Calculated properties

compound	space group	functional	remark	bulk elastic modulus [GPa]	observed
Co3RhAl4 intermetallic	Im-3m	MACE-MPA-0 (machine-learned potential)	-	194	-
strontium calcium oxide SrCa3O4	Pm-3m	WC	-	109	-
HfTiAg3 intermetallic	P4mm	PET-OMat-S (machine-learned potential)	-	114	-
Ti2TaIr intermetallic	Ama2	PET-MAD-S 1.6 (machine-learned potential)	-	167	-
NaCaP	F-43m	PET-MAD-S 1.6 (machine-learned potential)	-	40	-
zirconium nickel germanide ZrNi6Ge6	P6/mmm	DFT (r2SCAN)	-	166	-
Lu3InN2	P63/mmc	PET-OMat-S (machine-learned potential)	-	107	-
copper(I) hydride	Fm-3m	DFT (PBEsol)	-	154	CuH (P63mc): bulk modulus 72.5 GPa (298 K, DAC XRD compression)
Ta4V3 intermetallic	P6/mmm	DFT (r2SCAN)	-	203	-
potassium zirconium tantalum oxide K2ZrTaO6	Fm-3m	DFT (LDA)	-	180	-
nickel gallium arsenide Ni7GaAs2	I4/mmm	MACE-MPA-0 (machine-learned potential)	-	165	-
bismuth indium chloride BiInCl6	R-3	DFT (PBEsol)	-	24	-
Au8Pb2Sb	C2/m	PET-MAD-S 1.6 (machine-learned potential)	-	90	-
Cr3Fe intermetallic	Pm-3n	hybrid DFT (HSE06)	doubtful	296	-
WC-type vanadium monocarbide	-	DFT (PBEsol)	-	290	-
CdLa2MnO6	R-3	rVV10	-	137	-